DFT results

## Al5InWO12 (P1), -0.5% biaxial strain in the (001) plane
DFT (PBE) results
remark: doubtful
directionally averaged hole effective mass (harmonic mean): 3.617 m_e

## NiPt7Si8 (Pm)
PET-OMat-S (machine-learned potential) results
remark: without LO-TO splitting
highest-frequency Γ mode without LO–TO splitting: 416 cm^-1